compound, symmetry, system, theory, remark, density of states N(E) averaged over approximately E_F ± 0.2 eV [states/eV per atom], DOS spin polarization near E_F [%], largest atomic spin magnetic moment [Bohr magnetons]
Mn6RuPtC2, P4/mmm, lattice fixed to that of Mn6RuPtN2, PBE, doubtful, 0.740, 24.76, 3.318